Calculated properties

Compound	Space group	System	Theory	m_Ag, lowest-energy state [μ_B]	Ground-state relaxation volume [Å^3]	Minimum Ag-B distance in the ground state [Å]	Minimum Ag-Nb distance in the ground state [Å]
niobium diboride	#191	migration of the silver interstitial	r²SCAN	0	25.2	2.04	2.62